Computed values

Crystal	Symmetry	System	Functional	Remark	Result
ZrS2	-	sheet, in-plane εxx = εyy = +1.5%	DFT (LDA)	-	energy relative to the unstrained cell 4.218 meV/atom; mean in-plane stress, positive in tension 1.369 N/m
tetragonal SrRuO3	#140	uniaxial [110] strain of +1.2%	MACE-MPA-0 (machine-learned potential)	-	energy relative to the unstrained cell 0.832 meV/atom; uniaxial stress, positive in tension 1.747 GPa
Pb3ZrTi2O9	Pmm2	-1% biaxial strain in the (001) plane	PET-MAD-S 1.6 (machine-learned potential)	-	energy relative to the unstrained cell 1.458 meV/atom; mean in-plane stress, positive in tension -1.673 GPa
trigonal InGaP2	#156	(0001) biaxial strain, ε = +4.5%	vdW-DF	-	energy relative to the unstrained cell 37.00 meV/atom; mean in-plane stress, positive in tension 4.743 GPa
orthorhombic Al3P2As	#44	uniaxial [001] strain of -2.25%	GFN1-xTB (tight binding)	-	energy relative to the unstrained cell 2.053 meV/atom; uniaxial stress, positive in tension -1.311 GPa
monoclinic SrTiGeO5	#14	(001) biaxial strain, ε = -1.2%	rigid-ion Morse (force field)	doubtful	energy relative to the unstrained cell 2.643 meV/atom; mean in-plane stress, positive in tension -2.725 GPa
tetragonal PtBi4	#125	strained +3.6% in shear between [110] and [001]	WC	doubtful: it includes the strain energy of another functional's geometry	energy relative to the unstrained cell 0.209 meV/atom
rutile (TiO2)	-	(100) biaxial strain, ε = -2.4%	GFN1-xTB (tight binding)	-	energy relative to the unstrained cell 8.393 meV/atom; mean in-plane stress, positive in tension -6.031 GPa
monoclinic BiSb3Se2Te4	#8	(001) biaxial strain, ε = -0.8%	DFT-PBEsol	-	energy relative to the unstrained cell 0.727 meV/atom; mean in-plane stress, positive in tension -0.471 GPa
orthorhombic WReO6	#51	uniaxial [100] strain of +1%	PET-OMAD-S (machine-learned potential)	-	energy relative to the unstrained cell 0.928 meV/atom; uniaxial stress, positive in tension 2.236 GPa
trigonal AlBN2	#156	(0001) biaxial strain, ε = -2.4%	MACE-MPA-0 (machine-learned potential)	-	energy relative to the unstrained cell 16.34 meV/atom; mean in-plane stress, positive in tension -13.66 GPa
orthorhombic Ru3Cu2NiAl6	#65	uniaxial [010] strain of -2.4%	PET-MAD-S 1.6 (machine-learned potential)	-	energy relative to the unstrained cell 6.990 meV/atom; uniaxial stress, positive in tension -7.363 GPa
half-Heusler ScAuSn	F-43m	+3% uniaxial strain along [001], other dimensions held	DFT-PBE	-	energy relative to the unstrained cell 7.968 meV/atom; uniaxial stress, positive in tension 3.570 GPa
rhombohedral MgBeZn2S4	#160	uniaxial [1-100] strain of +2.4%	PET-MAD-S 1.6 (machine-learned potential)	-	energy relative to the unstrained cell 2.782 meV/atom; uniaxial stress, positive in tension 2.000 GPa
trigonal Sc2InGaO6	#164	uniaxial [0001] strain of +0.75%	SevenNet-l3i5 (machine-learned potential)	-	energy relative to the unstrained cell 0.474 meV/atom; uniaxial stress, positive in tension 1.602 GPa
hexagonal Ca3Ag3P2As	#174	uniaxial strain ∥ [1-100]: -3%, transverse dimensions constant	PET-OMat-S (machine-learned potential)	-	energy relative to the unstrained cell 6.970 meV/atom; uniaxial stress, positive in tension -3.723 GPa
orthorhombic ScPb2TaO6	#38	(001) biaxial strain, ε = +1%	PET-OMat-S (machine-learned potential)	-	energy relative to the unstrained cell 2.127 meV/atom; mean in-plane stress, positive in tension 2.367 GPa
tetragonal BaSrZr2O6	#123	(001) biaxial strain, ε = -1.5%	rigid-ion Morse (force field)	-	energy relative to the unstrained cell 9.476 meV/atom; mean in-plane stress, positive in tension -7.229 GPa
hcp Ag	P63/mmc	+1.2% biaxial strain in the (10-10) plane	PET-OMat-S (machine-learned potential)	-	energy relative to the unstrained cell 1.613 meV/atom; mean in-plane stress, positive in tension 1.228 GPa
SnSb2S2Te2	-	sheet, in-plane εxx = εyy = +2%	PET-OMAD-S (machine-learned potential)	-	energy relative to the unstrained cell 2.888 meV/atom; mean in-plane stress, positive in tension 1.121 N/m
Ti2VWSi8	C222	-3% biaxial strain in the (001) plane, other dimensions held	CHGNet 0.3.0 (machine-learned potential)	-	energy relative to the unstrained cell 33.88 meV/atom; mean in-plane stress, positive in tension -14.95 GPa
trigonal Mo4S4SeTe3	#156	(0001) biaxial strain, ε = -1%	rev-vdW-DF2	-	energy relative to the unstrained cell 2.924 meV/atom; mean in-plane stress, positive in tension -2.173 GPa
rutile GeO2	#136	strained +6.75% in shear between [100] and [001]	DFT-PBE	-	energy relative to the unstrained cell 17.99 meV/atom; shear stress 8.686 GPa
trigonal CdSiNSb	#156	uniaxial [1-100] strain of +0.75%	MACE-MPA-0 (machine-learned potential)	-	energy relative to the unstrained cell 0.280 meV/atom; uniaxial stress, positive in tension 0.548 GPa
CuAu-ordered GaAlN2	#115	(001) biaxial strain, ε = -1%	MACE-MPA-0+D3(BJ) (machine-learned potential)	-	energy relative to the unstrained cell 1.756 meV/atom; mean in-plane stress, positive in tension -2.612 GPa
KCu2VSe4	Ama2	-3% biaxial strain in the (100) plane	MACE-MPA-0 (machine-learned potential)	-	energy relative to the unstrained cell 6.910 meV/atom; mean in-plane stress, positive in tension -1.499 GPa
Sn3GeSi2N8	C2	+1.6% uniaxial strain along [010], other dimensions held	PET-OMAD-S (machine-learned potential)	-	energy relative to the unstrained cell 2.276 meV/atom; uniaxial stress, positive in tension 3.687 GPa
monoclinic MgCdZn2O4	#8	uniaxial [010] strain of -3%	PET-OMat-S (machine-learned potential)	-	energy relative to the unstrained cell 4.074 meV/atom; uniaxial stress, positive in tension -3.227 GPa
macedonite (PbTiO3)	-	uniaxial [110] strain of +0.8%	DFT (LDA)	-	energy relative to the unstrained cell 0.578 meV/atom; uniaxial stress, positive in tension 1.846 GPa
InGa3As2Sb2	Cmm2	+2% biaxial strain in the (001) plane	PBE+D3	-	energy relative to the unstrained cell 5.333 meV/atom; mean in-plane stress, positive in tension 1.485 GPa
rhombohedral SnSi4	#166	+2.4% biaxial (10-10) strain at constant perpendicular cell length	DFT-PBE	-	energy relative to the unstrained cell 14.30 meV/atom; mean in-plane stress, positive in tension 3.895 GPa
Sn2SSe	Pmn21	-3% biaxial strain in the (010) plane	rev-vdW-DF2	-	energy relative to the unstrained cell 13.89 meV/atom; mean in-plane stress, positive in tension -2.962 GPa